| formula | space group | system | functional | formation energy [eV atom⁻¹] | observed |
|---|---|---|---|---|---|
| orthorhombic Nb2TaMgS6 | C2221 | spin-unpolarized | r2SCAN+rVV10 | -1.41 | - |
| monoclinic InScS2 | P21/m | - | r2SCAN+rVV10 | -1.52 | - |
| ZrNbFe2Co2Ga2 | P-4m2 | - | r2SCAN+rVV10 | -0.27 | - |
| orthorhombic ScLaC2 | Pbam | - | r2SCAN+rVV10 | -0.32 | - |
| trigonal V2Sc5MgLiN8 | P31m | spin-unpolarized | r²SCAN | -1.64 | - |
| tetragonal In2CuNaTe4 | I-4 | - | r2SCAN+rVV10 | -0.48 | - |
| monoclinic HfGaN2 | Pm | - | r²SCAN | -1.26 | - |
| BSF | P21 | no spin | r2SCAN+rVV10 | -1.54 | - |
| YMnFeO4 | P2/m | - | r²SCAN | -2.55 | - |
| tetragonal AlMn4Mg7H24 | P-42m | - | r²SCAN | -0.20 | - |
| BaV6O16 | P-1 | - | r2SCAN+U | -2.45 | - |
| monoclinic Pb3P2O8 | C2/c | - | r2SCANh | -2.06 | formation enthalpy -2.069 eV/atom (single crystal, 298 K) |